First-principles data

crystal & symmetry & theory & result \\
\hline
V7Zn & R-3m & r2SCAN meta-GGA & C11 226 GPa; C12 94.9 GPa; C13 103 GPa; C33 170 GPa; C44 51.7 GPa; C14 0.9 GPa \\
MnRh4CuIn2 & P4/mmm & r2SCAN meta-GGA & C11 294 GPa; C12 89.1 GPa; C13 157 GPa; C33 227 GPa; C44 103 GPa; C66 35.5 GPa \\
Ca2Au3Al4Ge2 & Cmmm & r2SCAN meta-GGA & C11 121 GPa; C12 80.3 GPa; C13 52.3 GPa; C22 159 GPa; C23 57.1 GPa; C33 125 GPa \\
NbS3-HP & P21/m & r2SCAN+rVV10 & C11 59.8 GPa; C12 19.8 GPa; C13 22.9 GPa; C22 200 GPa; C23 22.9 GPa; C33 82.3 GPa \\
Y2Rh3Ge & R-3m & r2SCAN meta-GGA & C11 244 GPa; C12 79.3 GPa; C13 106 GPa; C33 271 GPa; C44 31.6 GPa; C14 5.5 GPa \\
ordered Sc7Zr0.5Ti0.5 & Amm2 & r2SCAN meta-GGA & C11 117 GPa; C12 25.7 GPa; C13 28.7 GPa; C22 118 GPa; C23 41.5 GPa; C33 113 GPa \\
Fe3(SO4)4·2H2O & P21/c & r2SCAN+U & C11 130 GPa; C12 29.6 GPa; C13 48.4 GPa; C22 80.4 GPa; C23 27.7 GPa; C33 109 GPa \\
La2Nb2N5 & C2/m & r2SCAN meta-GGA & C44 96.3 GPa; C55 55.8 GPa; C66 106 GPa; C15 -8.7 GPa; C25 -4.6 GPa; C35 12.1 GPa \\
CoGa5 & I4/mcm & r2SCAN meta-GGA & C11 150 GPa; C12 38.1 GPa; C13 75.5 GPa; C33 228 GPa; C44 29.0 GPa; C66 46.8 GPa \\
Y5Bi4S & I4/m & r2SCAN+rVV10 & C16 18.7 GPa \\
Y6Zn5Sn & Immm & r2SCAN meta-GGA & C44 52.5 GPa; C55 22.3 GPa; C66 54.2 GPa \\
BaAgO2 & P4/mmm & r2SCAN meta-GGA & C11 223 GPa; C12 87.5 GPa; C13 40.9 GPa; C33 127 GPa; C44 35.1 GPa; C66 61.9 GPa \\
CaYIr2Al & Imm2 & r2SCAN meta-GGA & C44 28.7 GPa; C55 48.8 GPa; C66 52.7 GPa \\
C5H8BrIN2OS & P-1 & r2SCAN+rVV10 & C24 12.5 GPa; C25 -0.2 GPa; C26 -0.3 GPa; C34 2.4 GPa; C35 -1.6 GPa; C36 -0.8 GPa \\
Ca2TaNbN4 & P2/m & r2SCAN meta-GGA & C11 418 GPa; C12 98.5 GPa; C13 109 GPa; C22 428 GPa; C23 108 GPa; C33 404 GPa \\
Ba2AgAl2 & C2/c & r2SCAN meta-GGA & C46 2.0 GPa \\
AgTeSe & R3m & r2SCAN+rVV10 & C11 58.6 GPa; C12 42.2 GPa; C13 49.7 GPa; C33 120 GPa; C44 6.6 GPa; C14 -0.2 GPa \\
NdGeSi & Imma & r2SCAN meta-GGA & C11 116 GPa; C12 53.5 GPa; C13 64.3 GPa; C22 114 GPa; C23 62.2 GPa; C33 105 GPa \\
Hf4Ru3Cu & Pmmm & r2SCAN meta-GGA & C11 345 GPa; C12 121 GPa; C13 117 GPa; C22 299 GPa; C23 133 GPa; C33 304 GPa \\
C16H12N2NiO5 & P-1 & r2SCAN+rVV10 & C24 8.3 GPa; C25 -3.5 GPa; C26 -7.2 GPa; C34 -1.6 GPa; C35 -0.6 GPa; C36 -4.3 GPa \\
NiRu4Ir & Amm2 & r2SCAN meta-GGA & C44 181 GPa; C55 122 GPa; C66 135 GPa \\
CuIn2SeS3 & P1 & r2SCAN meta-GGA & C44 18.9 GPa; C55 20.2 GPa; C66 21.6 GPa; C14 0.3 GPa; C15 0.6 GPa; C16 2.7 GPa \\
Sc4AuZn3 & P4/mmm & r2SCAN meta-GGA & C11 176 GPa; C12 28.1 GPa; C13 69.0 GPa; C33 129 GPa; C44 71.5 GPa; C66 31.2 GPa \\
Hg2InBi5 & Cm & r2SCAN+rVV10 & C11 44.6 GPa; C12 37.1 GPa; C13 26.7 GPa; C22 48.6 GPa; C23 37.0 GPa; C33 54.3 GPa \\